Sc3ZrN4 (Cmmm) was studied in r²SCAN, where its average volume per atom equals 11.5 A^3/atom.

Within phonons alone in r2SCAN, at 300 K, Zr2BN (Cmcm) is found to have an electron λ$_{mfp}$(300 K) of 7.0 nm and a phonon-limited electrical resistivity at room temperature of 31.73 micro-ohm cm.

Within r2SCAN+rVV10, RePbO$_{4}$Cl (Pmn2$_{1}$) is found to have a bulk modulus of 38 GPa.

Within PBEsol, Tl$_{2}$AuLa (I4/mmm) is found to have an Allen–Dynes logarithmic average frequency of 5.6 meV, a clean-limit London penetration depth of 60 nm, a clean-limit coherence length of 170 nm, a superconducting gap variation over the Fermi surface of 26 % and a λ⟨ω²⟩ of 45 meV².